[rev-vdW-DF2] Cl₃Hf (P3̄1m, trigonal): atomic volume = 23 Å³/atom
[PBEsol] AlBrPRb (Cc, monoclinic), under biaxial strain of +1% in the (100) plane: atomic volume = 31 Å³/atom
[PBEsol] As₃GaIn₄P₂ (R3m, rhombohedral): atomic volume = 26 Å³/atom
[PET-OMAD-S (machine-learned potential)] Ge₃Ni₅ (C2/c, monoclinic), external pressure of 15 GPa: atomic volume = 11 Å³/atom